Computed values

Calculations on an ordered monolayer of the sulfonic acid C12H26O3S (R-SO3H → RSO3* + H*, R = dodecyl, H* on a surface anion) on bare Cu2O(111) (3.23 molecules per nm², 1 per cell) with r2SCAN+rVV10 on rev-vdW-DF2 geometries (remark: not checked against measurements; a non-stoichiometric surface may be more stable; includes a rearrangement of the surface) yield a SAM formation energy per molecule vs the unfunctionalized surface and gas-phase precursor (negative if exothermic) of -3.12 eV.

With rev-vdW-DF2, we obtain for an ordered monolayer of the phosphonic acid C12H11O3P (R-PO(OH)2 → RPO3H* + H*, R = biphenyl-4-yl, H* on a surface anion) on bare monoclinic HfO2(001) (2.53 molecules per nm², 2 per cell) (remark: not checked against measurements; protons moved, so the layer isn't quite the equation's product; includes a rearrangement of the surface) a SAM formation energy per molecule vs the unfunctionalized surface and gas-phase precursor (negative if exothermic) of -4.25 eV and an area-normalized reaction energy with respect to the uncoated substrate and the vapor (negative values favorable) of -10.7 eV/nm².

Calculations on an ordered monolayer of the thiol C12H10S (R-SH → RS* + ½ H2, R = biphenyl-4-yl) on Cu(111) (clean surface) (3.64 molecules per square nanometre, with 1 in the computational cell) with BEEF-vdW on rev-vdW-DF2 geometries (remark: not checked against measurements; without the metal adatoms that real thiolates bind) yield a SAM formation energy per molecule vs the unfunctionalized surface and gas-phase precursor (negative if exothermic) of -1.19 eV.

Calculations on an ordered monolayer of the silanetriol C7H10O3Si (O-H* + R-Si(OH)3 → O-Si(OH)2R* + H2O, R = benzyl) on α-cristobalite SiO₂(101) slab with a single-silanol surface coverage of 4.9 per nm² (4.9 molecules per square nanometre, with 2 in the computational cell) with rev-vdW-DF2 (remark: not checked against measurements; the silanes aren't cross-linked) yield a SAM formation energy per molecule vs the unfunctionalized surface and gas-phase precursor (negative if exothermic) of -0.89 eV and an area-normalized reaction energy with respect to the uncoated substrate and the vapor (negative values favorable) of -4.4 eV/nm².

With r2SCAN+rVV10 on rev-vdW-DF2 geometries, we obtain for an ordered monolayer of the phosphonic acid C12H27O3P (R-PO(OH)2 → RPO3* + H2, R = dodecyl) on Co(0001) (clean surface) (4.76 molecules per square nanometre, with 1 in the computational cell) (remark: not checked against measurements) a SAM formation energy per molecule vs the unfunctionalized surface and gas-phase precursor (negative if exothermic) of -2.88 eV and a WF of the uncoated surface of 5.09 eV.

Calculations on an ordered monolayer of the amine C8H19N (R-NH2 → RNH2*, R = octyl) on W(110) (clean surface) (4.72 molecules per square nanometre, with 1 in the computational cell) with BEEF-vdW on rev-vdW-DF2 geometries (remark: not checked against measurements) yield a SAM formation energy per molecule vs the unfunctionalized surface and gas-phase precursor (negative if exothermic) of -1.29 eV and a WF of the uncoated surface of 5.07 eV.

Calculations on an ordered monolayer of the carboxylic acid C13H10O2 (R-COOH → RCOO* + ½ H2, R = biphenyl-4-yl) on Mo(110) (clean surface) (3.58 molecules per square nanometre, with 1 in the computational cell) with BEEF-vdW on rev-vdW-DF2 geometries (remark: not checked against measurements; a carboxylate has bent over, and binds through its carbon too) yield a SAM formation energy per molecule vs the unfunctionalized surface and gas-phase precursor (negative if exothermic) of -2.11 eV.

Calculations on an ordered monolayer of the carboxylic acid C13H26O2 (R-COOH → RCOO* + ½ H2, R = dodecyl) on bare Au(111) (3.92 molecules per nm², 2 per cell) with rev-vdW-DF2 (remark: not checked against measurements; without the herringbone reconstruction) yield a SAM formation energy per molecule vs the unfunctionalized surface and gas-phase precursor (negative if exothermic) of -0.65 eV, an area-normalized reaction energy with respect to the uncoated substrate and the vapor (negative values favorable) of -2.5 eV/nm² and a WF of the uncoated surface of 5.49 eV.

Calculations on an ordered monolayer of the thiol C12H26S (R-SH → RS* + ½ H2, R = dodecyl) on Ta(110) (clean surface) (3.72 molecules per square nanometre, with 2 in the computational cell) with optB88-vdW on rev-vdW-DF2 geometries (remark: not checked against measurements) yield a SAM formation energy per molecule vs the unfunctionalized surface and gas-phase precursor (negative if exothermic) of -4.02 eV.

With r2SCAN+rVV10 on rev-vdW-DF2 geometries, we obtain for an ordered monolayer of the thiol C12H26S (R-SH → RS* + H*, R = dodecyl, H* on a surface anion) on bare AlN(10-10) (3.24 molecules per nm², 1 per cell) (remark: not checked against measurements) a SAM formation energy per molecule vs the unfunctionalized surface and gas-phase precursor (negative if exothermic) of -4.08 eV.

Calculations on an ordered monolayer of the phosphonic acid C4H11O3P (R-PO(OH)2 → RPO3* + H2, R = butyl) on bare TiN(100) (3.74 molecules per nm², 1 per cell) with BEEF-vdW on rev-vdW-DF2 geometries (remark: not checked against measurements) yield a SAM formation energy per molecule vs the unfunctionalized surface and gas-phase precursor (negative if exothermic) of -2.53 eV and a WF of the uncoated surface of 3.15 eV.

Calculations on an ordered monolayer of the phosphonic acid C12H27O3P (R-PO(OH)2 → RPO3H* + ½ H2, R = dodecyl) on Ir(111) (clean surface) (4.49 molecules per square nanometre, with 2 in the computational cell) with r2SCAN+rVV10 on rev-vdW-DF2 geometries (remark: not checked against measurements; a thicker slab probably binds a little more strongly) yield a SAM formation energy per molecule vs the unfunctionalized surface and gas-phase precursor (negative if exothermic) of -2.46 eV.

Calculations on an ordered monolayer of the thiol C12H10S (R-SH → RS* + H*, R = biphenyl-4-yl, H* on a surface anion) on bare monoclinic WO₃(001) substrate (3.69 molecules per square nanometre, with 2 in the computational cell) with r2SCAN+rVV10 on rev-vdW-DF2 geometries (remark: not checked against measurements; protons moved, so the layer isn't quite the equation's product) yield a SAM formation energy per molecule vs the unfunctionalized surface and gas-phase precursor (negative if exothermic) of -1.47 eV.

Calculations on an ordered monolayer of the phosphonic acid C11H25O3P (R-PO(OH)2 → RPO3H* + ½ H2, R = undecyl) on Ru(0001) (clean surface) (4.54 molecules per square nanometre, with 2 in the computational cell) with BEEF-vdW on rev-vdW-DF2 geometries (remark: not checked against measurements) yield a SAM formation energy per molecule vs the unfunctionalized surface and gas-phase precursor (negative if exothermic) of -2.07 eV and a WF of the uncoated surface of 5.23 eV.

With optB88-vdW on rev-vdW-DF2 geometries, we obtain for an ordered monolayer of the sulfonic acid C8H18O3S (R-SO3H → RSO3* + H*, R = octyl, H* on a surface anion) on bare α-Al₂O₃(0001) slab (3.41 molecules per square nanometre, with 2 in the computational cell) (remark: not checked against measurements) a SAM formation energy per molecule vs the unfunctionalized surface and gas-phase precursor (negative if exothermic) of -3.89 eV.

Calculations on an ordered monolayer of the thiol C6H5F9S (R-SH → RS* + ½ H2, R = 1H,1H,2H,2H-perfluorohexyl) on Ag(111) (clean surface) (3.47 molecules per square nanometre, with 1 in the computational cell) with rev-vdW-DF2 (remark: not checked against measurements; without the metal adatoms that real thiolates bind) yield a SAM formation energy per molecule vs the unfunctionalized surface and gas-phase precursor (negative if exothermic) of -1.12 eV and an area-normalized reaction energy with respect to the uncoated substrate and the vapor (negative values favorable) of -3.9 eV/nm².

Calculations on an ordered monolayer of the silanetriol C18H40O3Si (O-H* + R-Si(OH)3 → O-Si(OH)2R* + H2O, R = octadecyl) on 4H-SiC(0001), with one OH on each top Si atom (4.88 molecules per square nanometre, with 2 in the computational cell) with rev-vdW-DF2 (remark: not checked against measurements; on the hexagonally stacked one of this polytype's two terraces; the silanes aren't cross-linked) yield a SAM formation energy per molecule vs the unfunctionalized surface and gas-phase precursor (negative if exothermic) of -1.22 eV and an area-normalized reaction energy with respect to the uncoated substrate and the vapor (negative values favorable) of -5.9 eV/nm².

Calculations on an ordered monolayer of the alkene C13H26 (Si-H* + R-CH=CH2 → Si-CH2CH2R*, R = undecyl) on Si(100)-(2×1), with one H on each dimer atom (3.38 molecules per nm², 2 per cell) with optB88-vdW on rev-vdW-DF2 geometries (remark: not checked against measurements) yield a SAM formation energy per molecule vs the unfunctionalized surface and gas-phase precursor (negative if exothermic) of -2.66 eV.

With BEEF-vdW on rev-vdW-DF2 geometries, we obtain for an ordered monolayer of the carboxylic acid C12H24O2 (R-COOH → RCOO* + H*, R = undecyl, H* on a surface anion) on bare anatase TiO₂(101) slab (3.45 molecules per square nanometre, with 2 in the computational cell) (remark: not checked against measurements) a SAM formation energy per molecule vs the unfunctionalized surface and gas-phase precursor (negative if exothermic) of -1.58 eV.